Computed values

Within PBEsol, randomly distributed substitutional S on C sites in tantalum monocarbide (Fm3̄m) (C-site fraction 24%, overall site fraction 12.0/100) is found to have a d_min(S–S) of 2.77 Å, a d_min(S–C) of 2.95 Å, a d_min(S–Ta) of 2.30 Å, a d_min(C–C) of 3.04 Å, a d_min(C–Ta) of 2.03 Å and a d_min(Ta–Ta) of 2.67 Å.